First-principles data

Within r2SCAN meta-GGA, PdTi3S6 (space group #148) is found to have a mean ε2 over 800–2500 nm (interband only, no Drude term) of 20. W3Rh5 (space group #38) was studied in r2SCAN meta-GGA, where its mean ε2 over 800–2500 nm (interband only, no Drude term) equals 61. Nb6CrRu5 (space group #65) was studied in r2SCAN meta-GGA, where its mean ε2 over 800–2500 nm (interband only, no Drude term) equals 51. PdCuAg (space group #12) was studied in r2SCAN meta-GGA, where its mean ε2 over 800–2500 nm (interband only, no Drude term) equals 15. CsVSe3 (space group #20) was studied in r2SCAN+rVV10, where its mean ε2 over 800–2500 nm (interband only, no Drude term) equals 4.4. LaAs2 (space group #141) was studied in r2SCAN meta-GGA, where its mean ε2 over 800–2500 nm (interband only, no Drude term) equals 22. Within r2SCAN meta-GGA, CuAl (space group #51) is found to have a mean ε2 over 800–2500 nm (interband only, no Drude term) of 47. LaPtSn2 (space group Immm) was studied in r2SCAN meta-GGA, where its mean ε2 over 800–2500 nm (interband only, no Drude term) equals 22. Within r2SCAN meta-GGA, SrPuGe (space group #129) is found to have a mean ε2 over 800–2500 nm (interband only, no Drude term) of 15. Within r2SCAN meta-GGA, Y3Zn4Ge4 (space group #71) is found to have a mean ε2 over 800–2500 nm (interband only, no Drude term) of 20. Sc6PdSb2 (space group P-62m) was studied in r2SCAN meta-GGA, where its mean ε2 over 800–2500 nm (interband only, no Drude term) equals 30. Within r2SCAN meta-GGA, Co4Au2Si7 (space group #12) is found to have a mean ε2 over 800–2500 nm (interband only, no Drude term) of 23. D023 TiAl3 (space group #139) was studied in r2SCAN meta-GGA, where its mean ε2 over 800–2500 nm (interband only, no Drude term) equals 27. Tb2Al3Ge4 (space group #64) was studied in r2SCAN meta-GGA, where its mean ε2 over 800–2500 nm (interband only, no Drude term) equals 42. Within r2SCAN meta-GGA, LaY2Pt9 (space group #166) is found to have a mean ε2 over 800–2500 nm (interband only, no Drude term) of 48. Within r2SCAN meta-GGA, Ni4Ge3Si (space group Pm) is found to have a mean ε2 over 800–2500 nm (interband only, no Drude term) of 20.